hybrid DFT (HSE06) gives orthorhombic MgCs2Cl4 (No. 62) a calculated least direct gap of 6.51 eV and a calculated band gap with spin-orbit coupling of 6.50 eV.
hybrid DFT (HSE06) gives Hf2FePtBi2 (I-42d) a calculated least direct gap of 0.71 eV, a calculated band gap with spin-orbit coupling of 0.67 eV and a calculated least direct gap with spin-orbit coupling of 0.67 eV.